First-principles data

When the reaction AlH(CH3)2* → AlH(CH3)* + CH3* on Al/Rh-terminated RhAl(110) precovered with 15.8 Rh per nm² (1.01 nm² cell) is calculated with harmonic transition-state theory on rev-vdW-DF2 (remark: this method missed its lab check on clean surfaces' barriers; the barrier may be far too high, as the top wasn't joined to the reactant; no saddle, as the path falls straight to the products), the log10 of the reaction probability per gas-surface collision at 300 °C is 0.0.
We ran harmonic transition-state theory on RPBE//rev-vdW-DF2 on the reaction SiH3N(CH3)2* → N(CH3)2* + SiH3* on Ru/Si-terminated CsCl-type RuSi(110) precovered with 4.1 N(CH3)2 per nm² (slab cell with a surface area of 0.97 nm²) (remark: the saddle has no imaginary mode on a rigid slab; the surface itself rearranges; the layer rearranges into a higher form than its reference, and a lower one may exist; may be too fast, as any rise to the separated fragments isn't counted; further bonds break past the saddle) and found that its log₁₀ of the reaction probability per gas-surface collision at 300 °C, without blocking by the layer is -33.2.